We ran scalar-relativistic LDA on an isolated pair of neutral He and Re atoms (lowest electronic state found, relative to the separate atoms) (remark: not checked against measurements) and found that its potential energy of interaction with the atoms 0.35 Å apart is 679.9 eV, its potential energy of interaction with the atoms 0.4 Å apart is 480.3 eV, its potential energy of interaction with the atoms 0.45 Å apart is 346.1 eV and its potential energy of interaction with the atoms 0.5 Å apart is 253.1 eV. When interstitial hydrogen in low-density amorphous InGaZnO4 (5.53 g/cm³) (sample #4, 168 atoms) is calculated with HSE06 (remark: a learned potential made the glass; not checked against measurements; the RPA puts such levels lower in energy; corrected for the glass's own relaxation), the depth of the (+1/-1) level below the conduction band edge with each charge state at its most stable site and only the hydride counted at -1 is -0.73 eV and the energy of the conduction band minimum relative to the (+1/-1) transition level, between each charge state's most favourable site is -0.21 eV.